Calculated properties

wurtzite gallium(III) nitride (space group P6_3mc), Be_Ga–As_N pair, charge 0, spin 1/2, about Cs symmetry, nucleus: Ga with 4 N at 1.97 to 1.98 Å, 3.14 Å from the atom with the most spin / DD-PBE0 on HSE06 geometries / quadrupole coupling eQVzz/h of ⁶⁹Ga: 7.22 MHz / net spin on the atom (in its Voronoi cell): -0.001 electrons
monoclinic gallia, v_O–S_O pair, charge +1, spin 1/2, on the O site with 3 Ga at a mean 1.91 Å and the O site with 3 Ga at a mean 1.91 Å, about C1 symmetry, nucleus: Ga with 5 O at 1.93 to 2.09 Å and 1 S at 2.37 Å, 4.5 Å from the atom with the most spin / HSE (remark: this charge is never the stable one) / quadrupole coupling eQVzz/h of ⁶⁹Ga: 6.71 MHz / field-gradient asymmetry η: 0.77 / net spin on the atom (in its Voronoi cell): 0.017 electrons / net s spin on the atom (in its PAW sphere): 0.006 electrons / net p spin on the atom (in its PAW sphere): 0.005 electrons / net d spin on the atom (in its PAW sphere): 0.002 electrons